First-principles data

Q: What does HSE give for the Ca–Cl complex (Ca(Al)–Cl(O)) in α-alumina in #167 (charge +2, spin 1, about C1 symmetry, nucleus: O with 4 Al at 1.88 to 2.11 Å and 1 O at 2.13 Å, 7.16 Å from the atom with the most spin)?
A: The ¹⁷O isotropic hyperfine coupling constant is -29.2 MHz, the ¹⁷O anisotropic hfi parameter (A∥ − a)/2 is -38.9 MHz, the ¹⁷O CQ is -8.30 MHz, the quadrupolar asymmetry parameter ηQ is 0.42, the spin density integrated over the atom's Voronoi cell is 0.473 electrons and the s-orbital spin population in the atom's PAW sphere is 0.011 electrons.